Task: estimate the HSE06 result for nitrogen vacancy near the interface of (0001)-oriented GaN with HfO2 (d = 1.5 Å from interface 1 into GaN, (0001) Ga-face of GaN abutting HfO2, NN: 4 Ga) (remark: one site in one model; a metastable level; the defect moves or rebonds away from this site; includes a wider rearrangement of the stack; not converged with the cell's size; this method missed its lab check; includes rebonding).
Answer: vertical transition level relative to the valence band maximum of GaN, q = +2 → +3 0.04 eV, Franck-Condon shift in the final state of the +2 → +3 charge transition 1.86 eV and ΔQ between the relaxed geometries of charge states +3 and +2 18.0 amu^½ Å

Task: estimate the HSE06 result for oxygen vacancy near the interface of (0001)-oriented GaN with Al2SiO5 (2.5 Å into a-Al2SiO5 from interface 2, N-face GaN(000-1)/a-Al2SiO5, site bonded to 1 Al and 1 Si) (remark: one site in one model; a metastable level; a nearby site is lower; a lower state of another sort isn't counted; not converged with the cell's size; a lower structure may be missing; this method missed its lab check; includes rebonding).
Answer: vertical transition level relative to the valence band maximum of GaN, q = +1 → +2 0.24 eV, Franck-Condon shift in the final state of the +1 → +2 charge transition 2.16 eV and ΔQ between the relaxed geometries of charge states +2 and +1 4.1 amu^½ Å

Q: What does HSE06 give for an H interstitial near where Si3N4 meets the (1-100) face of GaN (2.2 Å deep on the GaN side of interface 2, q = +1 bonds to 1 N, q = -1 bonds to 3 Ga) (remark: one site in one model; one charge is only metastable; its rebonding leaves an atom further out short of a bond; the defect moves or rebonds away from this site; the H stays a proton, with its electrons on the stack's own atoms; this method missed its lab check; includes rebonding)?
A: The vertical transition level relative to the valence band maximum of GaN, q = 0 → +1 is 2.22 eV, the Franck-Condon shift in the final state of the 0 → +1 charge transition is 1.01 eV and the ΔQ between the relaxed geometries of charge states +1 and 0 is 3.6 amu^½ Å.